With HSE06, we obtain for the (11-20) facet of ZnHfN2 (space group R-3m, #166) (9.9 Å thin film) a calculated smallest valence-to-conduction band gap at the same k-point of 2.585 eV.
With PBEsol, we obtain for the (11-20) facet of HgSnBi2 (space group R-3m, #166) (4.4 Å thin film) a γ_surf of 0.34 J/m2.
With WC, we obtain for AlVO4 (space group Cmcm) (remark: doubtful: it includes the strain energy of another functional's geometry) a ΔH_f of -2.70 eV atom⁻¹.
When CdS (P63mc) is measured, the band gap is 2.42 eV (bulk). Calculations on cadmium sulfide (space group P1, #1) with HISS yield a calculated maximum bandgap in the neighbourhood of the Fermi energy of 2.675 eV and a calculated energy gap between occupied and unoccupied states of 2.675 eV.
Calculations on a neutral missing sulfur atom (VS) (site 4 of 4) in NbMo2ReS8 (space group Imm2, #44) (24-atom supercell, referenced to the pure elements) with r²SCAN+D3(BJ) yield an E_form of 3.26 eV.
With PBEsol+DMFT, we obtain for Sc2Ni3Ge2 (space group Cm) a highest long-lived on-site d-electron moment in the paramagnetic (PM) phase of 0.154 μ_B, a highest instantaneous on-site magnetic moment of the d electrons of 0.996 μ_B and an effective mass enhancement of 1.265.
With r²SCAN+SOC, we obtain for lanthanum incorporated on the barium sublattice (LaBa) in BaMg2Si2 (space group I4/mmm, #139) (1 of 5 replaced) an electronic density of states near the Fermi level (within about 0.4 eV) of 0.303 states/eV per atom.
Calculations on a neutral yttrium interstitial (Y_i) in Y2TiPd9 (space group P4/mmm, #123) (24-atom supercell, referenced to the pure elements) with PET-OMat-S (machine-learned potential) (remark: doubtful: the cell's symmetry or starting geometry may have kept it from a lower structure) yield an E_form of 5.30 eV.
Calculations on an isolated sheet of boron monoselenide (space group P-3m1, #164) (layer number N = 1) with rVV10 yield a cleavage energy E_cl of 0.34 J/m2.
Calculations on ZrCuGa (space group P-6m2, #187) with r2SCAN yield a cell parameter a of 4.163 angstrom, a unit-cell edge length c of 6.597 angstrom, a crystal density of 7.529 g/cm3, a mean nearest-neighbour distance of 2.561 angstrom and a min. internuclear distance of 2.440 angstrom.
Calculations on the (110) facet of Rh3Co7 (space group Amm2, #38) (5.8 Å thin film) with HSE06 (remark: doubtful: it includes the strain energy of another functional's geometry) yield a γ_surf of 1.60 J/m2.
Calculations on the (10-10) facet of MgZrSb2 (space group P-3m1, #164) (3.5 Å thin film) with r2SCAN yield a γ_surf of 0.93 J/m2.
Calculations on a neutral missing oxygen atom (VO) (site 7 of 8) in MgFe2P2O8 (space group P1, #1) (26 atoms per supercell) with r2SCAN yield a total magnetization of the cell of 16 μ_B and a largest local magnetic moment (spin contribution) of 3.685 μ_B.
Calculations on sulfur incorporated on the selenium sublattice (SSe) (3-fold site) in a sheet of Bi2Se2Te (dopant: S, 25%) with HSE06 yield a distance between the outermost atomic planes of 7.111 angstrom, an avg. dopant–NN distance (3 neighbors) of 2.741 angstrom and a relative change in area per atom of -0.956 %.
With LDA, we obtain for a neutral missing bismuth atom (VBi) (site 1 of 2) in LiRuBi2O6 (space group R3, #146) (30-atom supercell, referenced to the pure elements) (remark: not the ground state; doubtful: it includes the strain energy of another functional's geometry) an E_form of 3.89 eV.
Calculations on the (110) facet of CrTiZrN3 (space group I4mm, #107) (4.3 Å thin film) with HSE06 yield an electronic density of states near the Fermi level (within about 0.2 eV) of 0.164 states/eV per atom, a spin polarisation near the Fermi level of -54.15 % and a largest local magnetic moment (spin contribution) of 3.086 μ_B.